{"compound": "monoclinic ZrO2", "space_group": "P21/c", "system": "Ag incorporated on the Zr sublattice (Ag_Zr), charge 0, spin 1/2, about C1 symmetry", "method": "DD-PBE0 on HSE06 geometries", "remark": "a lower, rearranged state exists", "total spin population on the Ag atoms [electrons]": 0.00, "total spin population on the O atoms [electrons]": 1.03, "total spin population on the Zr atoms [electrons]": -0.03}